[optB88-vdW//rev-vdW-DF2] SiH₂I₂* → SiHI₂* + H* over Si-terminated NbSi₂(101̄2) in the presence of 7.8 CH₃ per nm², supercell area of 1.53 nm² (remark: the same calculation in rev-vdW-DF2 missed its lab check on clean surfaces' barriers; the surface itself rearranges; the layer rearranges into a higher form than its reference, and a lower one may exist; an adsorbate has partly split; may include a further rebuilding of the surface): reverse activation barrier from the separately adsorbed products = 1.46 eV
[RPBE//rev-vdW-DF2] SiH₂Cl₂* → SiH₂Cl* + Cl* over Si-terminated CoSi₂(111) in the presence of 1.8 PF₃ per nm², supercell area of 1.12 nm²: reverse activation barrier from the separately adsorbed products = 1.24 eV, apparent activation barrier, referenced to the gas-phase reactant = 1.13 eV
[RPBE//rev-vdW-DF2] HCOOH* → HCOO* + H* on Rh(111) at a MeCp precoverage of 1.9 nm⁻², supercell area of 1.57 nm²: reverse activation barrier from the separately adsorbed products = 0.79 eV
[RPBE//rev-vdW-DF2] dissociation of adsorbed CNH into adsorbed CN and adsorbed H on the Si-terminated (011) surface of IrSi (b < a < c setting) precovered with 15.3 Si per nm², supercell area of 1.57 nm² (remark: the surface itself rearranges; the barrier may be far too high, as the path may not begin at the reactant's lowest pose; the layer is metastable): reverse activation barrier from the separately adsorbed products = 1.52 eV
[rev-vdW-DF2] surface step H₂* → 2 H* over mixed Al/Co-terminated CoAl(110) carrying 7.7 CH₃ per nm², supercell area of 0.91 nm² (remark: this method missed its lab check on clean surfaces' barriers): reverse activation barrier from the separately adsorbed products = 2.05 eV, apparent activation barrier, referenced to the gas-phase reactant = 1.13 eV
[optB88-vdW//rev-vdW-DF2] SiH₄* + I* → SiH₃* + HI* on Si-terminated Mo₃Si(110) with an I precoverage of 5.9 per nm², supercell area of 1.35 nm² (remark: the same calculation in rev-vdW-DF2 missed its lab check on clean surfaces' barriers; an adsorbed state may be short-lived): reverse activation barrier from the separately adsorbed products = 0.64 eV
[RPBE//rev-vdW-DF2] the reaction Si3H8* → SiH3SiHSiH3* + H* on Si-terminated MnP-type RhSi(011) (axes b < a < c) precovered with 4.4 PF3 per nm², 1.58 nm² cell (remark: an adsorbed state may be short-lived): reverse activation barrier from the separately adsorbed products = 0.23 eV
[r2SCAN+rVV10//rev-vdW-DF2] reaction Ni(dmap)* → Ni* + dmap* on Ni/Si-terminated NiSi(111) precovered with 10.4 O per nm², 1.16 nm² cell, dmap: 1-dimethylamino-2-propoxide (remark: the same calculation in rev-vdW-DF2 missed its lab check on clean surfaces' barriers; the surface itself rearranges; the layer rearranges into a lower form than its reference; an adsorbed atom has sunk below the surface; the layer has a lower arrangement that the search missed; the search may have missed a lower arrangement of the layer; may include a further rebuilding of the surface; only an estimate, as no saddle converged): reverse activation barrier from the separately adsorbed products = 1.62 eV
[rev-vdW-DF2] the reaction SiHCl3* → SiCl3* + H* on Ni-terminated δ-Ni2Si(100) (axes b < a < c) precovered with 2.9 PF3 per nm², 1.05 nm² cell (remark: this method missed its lab check on clean surfaces' barriers; the layer rearranges into a higher form than its reference, and a lower one may exist): reverse activation barrier from the separately adsorbed products = 0.57 eV, apparent activation barrier, referenced to the gas-phase reactant = -1.19 eV, difference in gas-referenced transition-state energy between the covered and clean surfaces (covered − clean) = 0.34 eV
[r2SCAN+rVV10//rev-vdW-DF2] the reaction Si3H8* → SiH3SiH2* + SiH3* on Si-terminated TaSi2(10-12) precovered with 3.9 N(CH3)2 per nm², 1.53 nm² cell (remark: the same calculation in rev-vdW-DF2 missed its lab check on clean surfaces' barriers; the surface itself rearranges; an adsorbed state may be short-lived; the layer rearranges into a higher form than its reference, and a lower one may exist; only an estimate, as no saddle converged): reverse activation barrier from the separately adsorbed products = 2.14 eV
[optB88-vdW//rev-vdW-DF2] dissociation of adsorbed H₂ into 2 H adatoms on Mo(321) with C₆H₆ preadsorbed at 1.8 nm⁻², supercell area of 1.67 nm² (remark: the same calculation in rev-vdW-DF2 missed its lab check on clean surfaces' barriers): reverse activation barrier from the separately adsorbed products = 1.25 eV, apparent activation barrier, referenced to the gas-phase reactant = -0.24 eV
[r2SCAN+rVV10//rev-vdW-DF2] the reaction RuO(cymene)* → Ru(cymene)* + O* on Ru(10-15) precovered with 8.9 O per nm², 1.69 nm² cell, cymene: p-cymene (remark: the same calculation in rev-vdW-DF2 missed its lab check on clean surfaces' barriers; the layer rearranges into a lower form than its reference; the layer has a lower arrangement that the search missed; the search may have missed a lower arrangement of the layer): reverse activation barrier from the separately adsorbed products = 1.32 eV
[r2SCAN+rVV10//rev-vdW-DF2] Si₂H₆* → SiH₃SiH₂* + H*, Co/Si-terminated CoSi(100), 2.6 acac nm⁻² precoverage, 1.56 nm² cell, acac: acetylacetonate (remark: the same calculation in rev-vdW-DF2 missed its lab check on clean surfaces' barriers; the slab's lower magnetic state isn't used): reverse activation barrier from the separately adsorbed products = 0.68 eV, apparent activation barrier, referenced to the gas-phase reactant = -0.63 eV
[RPBE//rev-vdW-DF2] the reaction SiHCl3* → SiHCl2* + Cl* on Si-terminated PtSi(011) (axes b < a < c) precovered with 15.8 Si per nm², 1.58 nm² cell (remark: the surface itself rearranges; the layer rearranges into a lower form than its reference; the layer rearranges into a higher form than its reference, and a lower one may exist; the search may have missed a lower arrangement of the layer; the saddle is mainly another motion than the bond's breaking): reverse activation barrier from the separately adsorbed products = 1.87 eV
[rev-vdW-DF2] bond cleavage in H₂O* to yield OH* and H* on Ir(211) with an acetylacetonate adlayer of 1.6 ligands nm⁻², 1.82 nm² cell, acac: acetylacetonate (remark: this method missed its lab check on clean surfaces' barriers; the layer has a lower arrangement that the search missed; counts from the reactant's rearranged layer; the top may be too high, as its layer is in a higher form than the reactant's; the search may have missed a lower arrangement of the layer): reverse activation barrier from the separately adsorbed products = 1.29 eV
[RPBE//rev-vdW-DF2] elementary step SiH₃CH₃* → CH₃* + SiH₃* on the Si-terminated C54-TiSi₂(111) slab bearing 4.4 CH₃CH(CH₃)O species per nm², supercell area of 1.36 nm² (remark: the surface itself rearranges; the layer rearranges into a higher form than its reference, and a lower one may exist; an adsorbed state may be short-lived; the layer has a lower arrangement that the search missed; counts from the reactant's rearranged layer; the top may be too high, as its layer is in a higher form than the reactant's; the search may have missed a lower arrangement of the layer): reverse activation barrier from the separately adsorbed products = 0.13 eV
[rev-vdW-DF2] step Si₃H₈* → SiH₃SiHSiH₃* + H* on O-precovered CsCl-type RuSi(110) (Ru/Si termination, 12.3 O nm⁻²), supercell area of 0.97 nm² (remark: this method missed its lab check on clean surfaces' barriers; the surface itself rearranges; an adsorbed state may be short-lived; the layer rearranges into a lower form than its reference; the layer has a lower arrangement that the search missed; the barrier may be too high, as the path starts above the reactants' lowest state; counts from the reactant's rearranged layer; the top may be too high, as its layer is in a higher form than the reactant's; the search may have missed a lower arrangement of the layer; may include a further rebuilding of the surface; a lower path, on which other bonds change too, may exist): reverse activation barrier from the separately adsorbed products = 1.17 eV
[RPBE//rev-vdW-DF2] AlH(CH₃)₂(ads) → AlH(CH₃)(ads) + CH₃(ads) on RhAl(110) (Al/Rh termination, Al precoverage 15.8 nm⁻²), supercell area of 1.01 nm² (remark: the surface itself rearranges; an adsorbed state may be short-lived): reverse activation barrier from the separately adsorbed products = 0.27 eV
[r2SCAN+rVV10//rev-vdW-DF2] Cl loss from SiClF₃* to give SiF₃* and Cl* on the Si-terminated (112) facet of tetragonal-phase WSi₂ already carrying 9.6 F adatoms per nm², supercell area of 1.24 nm² (remark: the same calculation in rev-vdW-DF2 missed its lab check on clean surfaces' barriers; the surface itself rearranges; the layer rearranges into a higher form than its reference, and a lower one may exist; an adsorbed state may be short-lived; the barrier may be too high, as the path starts above the reactants' lowest state; may include a further rebuilding of the surface): reverse activation barrier from the separately adsorbed products = 1.91 eV
[r2SCAN+rVV10//rev-vdW-DF2] reaction H2* + Cl* → HCl* + H* on Al-terminated RuAl(100) precovered with 5.6 Cl per nm², supercell area of 1.07 nm² (remark: the same calculation in rev-vdW-DF2 missed its lab check on clean surfaces' barriers; an adsorbed state may be short-lived; the search may have missed a lower arrangement of the layer): reverse activation barrier from the separately adsorbed products = 0.80 eV
[optB88-vdW//rev-vdW-DF2] elementary step H₂* → 2 H* on the Al-terminated (110) surface of Al₃Ti bearing 11.4 preadsorbed Cl per nm², supercell area of 1.4 nm² (remark: the same calculation in rev-vdW-DF2 missed its lab check on clean surfaces' barriers; the surface itself rearranges; the layer rearranges into a lower form than its reference; an adsorbed state may be short-lived; the layer has a lower arrangement that the search missed; the barrier may be far too high, as the path may not begin at the reactant's lowest pose; may include a further rebuilding of the surface; a lower path may have been missed; DFT didn't follow the whole path): reverse activation barrier from the separately adsorbed products = 1.37 eV
[optB88-vdW//rev-vdW-DF2] splitting of Si₃H₈* into SiH₃SiH₂* and SiH₃* on the silicon-terminated (111) face of NiSi₂ already carrying 15.6 adsorbed nickel atoms per square nanometer, supercell area of 1.15 nm² (remark: the same calculation in rev-vdW-DF2 missed its lab check on clean surfaces' barriers; the barrier may be far too high, as the path may not begin at the reactant's lowest pose; the saddle is mainly another motion than the bond's breaking): reverse activation barrier from the separately adsorbed products = 1.60 eV, apparent activation barrier, referenced to the gas-phase reactant = -2.10 eV
[RPBE//rev-vdW-DF2] the reaction Si3H8* → SiH3SiH2SiH2* + H* on Si-terminated tetragonal MoSi2(112) precovered with 6.5 Br per nm², 1.24 nm² cell (remark: the surface itself rearranges; the layer rearranges into a higher form than its reference, and a lower one may exist; the layer has a lower arrangement that the search missed): reverse activation barrier from the separately adsorbed products = 1.09 eV
[rev-vdW-DF2] reaction AlH(CH3)2* → AlH(CH3)* + CH3* on Al-terminated γ-TiAl(110) precovered with 4.4 N(CH3)2 per nm², supercell area of 1.37 nm² (remark: this method missed its lab check on clean surfaces' barriers; the layer rearranges into a higher form than its reference, and a lower one may exist; only an estimate, as no saddle converged; further bonds break past the saddle): reverse activation barrier from the separately adsorbed products = 1.46 eV, apparent activation barrier, referenced to the gas-phase reactant = -0.17 eV